DFT results

r²SCAN with HSE06 band edges predicts that the O vacancy in SrSeO3 (strontium selenite) in P21/m (Wyckoff position 2e at (0.83, 0.25, 0.89)) (remark: further charges may be stable) has a zero-phonon line for electron capture in charge state +1 of 3.19 eV, a Franck-Condon shift dFC for capture of an electron by a center of charge +1 of 1.00 eV, a mean phonon energy ħω for electron capture at q = +1 of 64 meV, a lower bound on the Huang–Rhys factor S for electron capture in charge state +1 of 15.6, a classical barrier for nonradiative electron capture in the +1 charge state of 1.21 eV and a PL peak position for radiative electron capture by the +1 charge state of 2.19 eV.

HSE06 gives the P vacancy in Na3As-type lithium phosphide (remark: further charges may be stable) a (2+/+) thermodynamic transition level above the valence band edge of 0.35 eV, a (2+/+) thermodynamic transition level below the conduction band edge of 0.95 eV, a (+/0) thermodynamic transition level above the valence band edge of 1.27 eV and a (+/0) thermodynamic transition level below the conduction band edge of 0.04 eV.

r2SCAN predicts that the (102) surface plane of Cu2InGaSe4 in I-42m (Se termination above Cu2InGaSe2) has a surface energy of 0.42 J/m^2.

r²SCAN with HSE06 band edges gives the Ir vacancy in ullmannite-type BiIrSe (growth conditions giving the lowest defect formation energy) (remark: further charges may be stable) a ΔHf (EF = E_VBM + Eg/2) of 1.97 eV.